Computed values

1. reaction Ru(chd)(CO)3* → Ru(cyclo[CH2CHCHCHCHCH])(CO)3* + H* on Ru(10-11), chd: 1,3-cyclohexadiene: rev-vdW-DF2 length of the breaking C-H bond in the transition state 1.50 Å, ν‡ (magnitude of the imaginary frequency, fixed slab) 870 cm^-1, net Bader charge of the adsorbate at the transition state -1.29 e, zero-point energy contribution to the forward activation barrier -0.15 eV